| formula | space group | theory | reflectance (450 nm) [%] | reflectance (550 nm) [%] | reflectance (633 nm) [%] | reflectance (650 nm) [%] |
|---|---|---|---|---|---|---|
| monoclinic TaW5 | C2/m | DFT (r2SCAN) | 52 | 54 | 57 | 57 |
| tetragonal Ca2Sc4As3O2 | I4/mmm | DFT (r2SCAN) | 27 | 20 | 18 | 19 |
| tetragonal La3Ru2B2N3 | I4/mmm | DFT (r2SCAN) | 35 | 42 | 50 | 51 |
| orthorhombic CuAsTe | Pnma | DFT (r2SCAN) | 40 | 39 | 40 | 39 |
| orthorhombic KTl2Sb | Cmcm | r²SCAN+rVV10 | 56 | 49 | 45 | 44 |
| monoclinic Zr4PTe5 | C2/m | r²SCAN+rVV10 | 33 | 43 | 50 | 50 |
| tetragonal Y5NiIr4 | P4/mmm | DFT (r2SCAN) | 32 | 48 | 61 | 63 |
| orthorhombic SmAuAs2 | Pnma | DFT (r2SCAN) | 50 | 52 | 49 | 49 |